compound; case; method; net rise of the TiO over the first 8.35 fs [Å]; net rise of the TiO over the first 17.56 fs [Å]; net rise of the TiO over the first 27.3 fs [Å]; net rise of the TiO over the first 37.92 fs [Å]; net rise of the TiO over the first 52.74 fs [Å]; net rise of the TiO over the first 68.64 fs [Å]
initially bare TiN(100), with N replaced by 2 O at 8.4 per nm²; recoil ejection of TiO from the surface, outward-normal kick to the whole TiO group incl. shared ligands, 3 Ti-O and 1 O-Ti bonds to the surface, Ti 0.61 Å below the highest atom, 0.71 nm² cell, 0 K, single trajectory at 13.89 eV recoil; r²SCAN molecular dynamics; 0.53; 1.05; 1.56; 2.03; 2.57; 3.01